formula  case  theory  remark  reaction threshold energy from thermochemistry at 0 K [eV]
gas-phase dissociative ionization e⁻ + Ti(NMe2)3(SMe) → Ti(NMe2)3 + SMe⁺ (rearranged) + 2 e⁻  -  r2SCAN-D4//ωB97X-D3(BJ)  not checked against measurements  11.45
the gas-phase ion-pair formation e⁻ + CoCp(CO)(thf) → CoCp(thf)⁻ (as loosely held pieces) + CO⁺ + e⁻  thf: tetrahydrofuran  r2SCAN-D4//ωB97X-D3(BJ)  not checked against measurements; a ground state's spin is unsure  15.82
gas-phase ion-pair formation e⁻ + GaMe2(NEtMe) → GaMe2⁻ + NEtMe⁺ (rearranged) + e⁻  -  CCSD(T)//ωB97X-D3(BJ)  not checked against measurements  7.73
the gas-phase dissociative electron attachment e⁻ + PtCpMe3 → PtCpMe2⁻ + CH3  -  PBE0-D3(BJ)//ωB97X-D3(BJ)  not checked against measurements  0.63
the gas-phase dissociative ionization e⁻ + Y(NHMe)3 → Y(NHMe)2 + NHMe⁺ (rearranged) + 2 e⁻  -  ωB97M-V//ωB97X-D3(BJ)  not checked against measurements  9.78
the gas-phase dissociative ionization e⁻ + NbCl5(py) → NbCl4(py) + Cl⁺ + 2 e⁻  py: pyridine  PBE0-D3(BJ)//ωB97X-D3(BJ)  not checked against measurements  15.91
gas-phase dissociative electron attachment e⁻ + SiF2(NHtBu) → SiF(NHtBu) + F⁻  -  CCSD(T)//ωB97X-D3(BJ)  not checked against measurements  1.17
gas-phase dissociative electron attachment e⁻ + MnCp(CO)(CNMe) → MnCp(CNMe)⁻ + CO  CNMe: methyl isocyanide  ωB97M-V//ωB97X-D3(BJ)  not checked against measurements; far from the other functionals; a ground state's spin is unsure; spin-contaminated  0.35
hmds⁻-forming DEA pathway of gaseous GeH3(hmds), e⁻ + GeH3(hmds) → GeH3 + hmds⁻  hmds: bis(trimethylsilyl)amido  ωB97M-V//ωB97X-D3(BJ)  not checked against measurements  1.17
gas-phase electron–BH2(NiPr2) collision process yielding the BH(NiPr2)⁺ fragment ion, a neutral H atom and 2 free electrons  -  PBE0-D3(BJ)//ωB97X-D3(BJ)  not checked against measurements  10.19
gas-phase ion-pair formation e⁻ + La(NEtMe)2(OH) → La(NEtMe)(OH)⁺ + NEtMe⁻ + e⁻  -  ωB97M-V//ωB97X-D3(BJ)  not checked against measurements  7.44
gas-phase dissociative ionization e⁻ + ZnCpMe → ZnMe + Cp⁺ + 2 e⁻  -  CCSD(T)//ωB97X-D3(BJ)  not checked against measurements  11.78
gas-phase dissociative ionization e⁻ + Mo(allyl)2 → Mo(allyl) + allyl⁺ + 2 e⁻  -  CCSD(T)//ωB97X-D3(BJ)  not checked against measurements; a ground state's spin is unsure  11.37
gas-phase dissociative ionization e⁻ + Sc(SMe)3 → Sc(SMe)2⁺ + SMe + 2 e⁻  -  PBE0-D3(BJ)//ωB97X-D3(BJ)  not checked against measurements  9.73
the gas-phase dissociative ionization e⁻ + GaMe(NMe2) → GaMe + NMe2⁺ (rearranged) + 2 e⁻  -  r2SCAN-D4//ωB97X-D3(BJ)  not checked against measurements  7.58
gas-phase dissociative electron attachment e⁻ + SeCl(OtBu) → Se(OtBu)⁻ + Cl  -  CCSD(T)//ωB97X-D3(BJ)  not checked against measurements  0.78